Computed values

Q: What does GGA-PBEsol give for intermetallic YPt2Al3 (P6/mmm)?
A: The E_f is -1.01 eV per atom.

Task: estimate the HSE06 result for HfVCSi (Pmn21) (in the unit cell of HfTiCSi).
Answer: calculated band gap 0.00 eV

Task: estimate the HSE06 result for MgZn3Se2Te2 (P3m1) (at 6 gigapascals).
Answer: lowest zone-center optical phonon frequency (negative if imaginary) 20.20 cm^-1

Q: What does r²SCAN give for intermetallic NbFe4 (I4/mmm)?
A: The electronic density of states near the Fermi level (within about 0.2 eV) is 0.706 states/eV per atom, the spin polarization near the Fermi level is -31.45 % and the maximum site-projected spin moment is 2.837 μ_B.